First-principles data

Task: estimate the SevenNet-l3i5 (machine-learned potential) result for CoNiO2 (R-3m) (-3.6% biaxial strain in the (0001) plane) (remark: doubtful: it relaxed to a cell whose proportions differ from the given one's by over 8%).
Answer: energy relative to the unstrained cell 21.10 meV/atom and mean in-plane stress, positive in tension -9.503 GPa

Q: What does DFT-PBEsol give for GeSi5C6 (P3m1, trigonal) (using the SnSi5C6 cell parameters)?
A: The hole mass (harmonic mean over directions) is 0.580 m_e.